## Si(111) with one H on each top Si atom, etch step F2(g) → F (on a further Si) + F (on the site's own Si), with the surface's Si-Si (the named bond) and Si-Si parted (the first reaction of F2 near the Si-Si back bond of (*Si)2SiF2; once the site has reacted with 1 HF), 1.15 nm² surface cell
HSE06-D3(BJ)//r2SCAN+rVV10 with a ωB97M-V cluster correction results
remark: not checked against measurements
adsorption energy before reaction (negative if bound): -0.07 eV

## alpha-cristobalite SiO2 (101) surface, single silanol coverage 4.9 /nm², reaction O-H* + GaEt3 → O-GaEt2* + C2H6 (first ligand exchange), 1.63 nm² surface cell
ωB97M-V//r2SCAN+rVV10 with a CCSD(T) cluster correction results
remark: not checked against measurements
adsorption energy before reaction (negative if bound): -1.00 eV
reaction energy (from the separated reactants to the separated products): -1.51 eV
reaction energy (from the separated reactants to the adsorbed products, before desorption): -1.89 eV
desorption energy of the gaseous product: 0.38 eV

## clean Si(001)-2×1, reaction SbH3(g) → SbH2* + H* (dissociative adsorption; SbH2 goes to the Si atom and H to the Ge atom) at the two atoms of one dimer (bare Si and bare Ge), 2.36 nm² cell
r2SCAN+rVV10 results
remark: not checked against measurements
adsorption energy before reaction (negative if bound): -1.02 eV
reaction energy (from the separated reactants to the product): -2.24 eV

## β-Si3N4(0001) with 6.0 NH2 and 6.0 NH per nm², etch step (*N)2(*NH)HfF + H2O(g) → (*N)2HfF(OH)···*NH2 (H2O adding across the Hf-N back bond (to *NH); Hf in place of the reacting Si atom; the site also has a dative bond to *NH), 1.50 nm² cell
r2SCAN+rVV10 results
remark: not checked against measurements
adsorption energy before reaction (negative if bound): -0.82 eV
reaction energy (from the separated reactants to the product): -1.11 eV

## clean germanium (001) 2×1 surface under an equibiaxial in-plane strain of −1.5%, reaction Ge2H6(g) → GeH3* + GeH3* (dissociative adsorption; the two halves go to facing atoms of two dimer rows) at whichever two nearby dimer atoms give the lowest path (bare Ge and bare Ge), 2.48 nm² surface cell
rev-vdW-DF2//r2SCAN+rVV10 results
remark: not checked against measurements
adsorption energy before reaction (negative if bound): -0.49 eV
reaction energy (from the separated reactants to the product): -1.20 eV
reaction energy (from the separated reactants to the product, at the best site found): -1.60 eV

## H-covered 4H-SiC(000-1) with bilayer steps, reaction SiH2Cl2(g) + H* → SiH2Cl* + HCl(g) (exchange with a surface group; the two bonds swap partners) at a surface Si atom at a step's edge, 2.62 nm² cell
r2SCAN+rVV10 results
remark: not checked against measurements
adsorption energy before reaction (negative if bound): -0.35 eV
reaction energy (from the separated reactants to the separated products): 0.92 eV
reaction energy (from the separated reactants to the adsorbed products, before desorption): 0.70 eV
desorption energy of the gaseous product: 0.22 eV

## hydroxylated α-Al2O3(0001), with 15.3 bridging OH per nm², reaction O-H* + SiH3(NSi2H6) → O-SiH3* + disilazane (first ligand exchange), 1.37 nm² cell
RPBE//r2SCAN+rVV10 results
remark: not checked against measurements
adsorption energy before reaction (negative if bound): 0.36 eV
reaction energy (from the separated reactants to the separated products): 0.02 eV
reaction energy (from the separated reactants to the separated products, at the best site found): -0.21 eV
reaction energy (from the separated reactants to the adsorbed products, before desorption): 0.06 eV
desorption energy of the gaseous product: -0.04 eV